formula & case & method & remark & quadrupole coupling C_Q of ⁷¹Ga [MHz] & field-gradient asymmetry η \\
\hline
amorphous InGaZnO4 (a-InGaZnO4) & Ga atom (bonded to 4 O; 2.90 Å from the defect) at an O vacancy (charge +2; the missing O was bonded to 1 Ga and 2 Zn; nearest metals Zn at 2.6 Å, Zn at 2.8 Å, Zn at 2.9 Å, Ga at 2.9 Å and Ga at 3.5 Å) & r²SCAN & such values missed their lab check; a learned potential made the glass & -33.5 & 0.77 \\